Simulation summary

Sm₃Mg₂Al(0001) (#164) by DFT (r2SCAN) => surface energy 1.10 J/m²
LiAgGaF₅(110) (#15) by DFT (r2SCAN) => surface energy 0.36 J/m²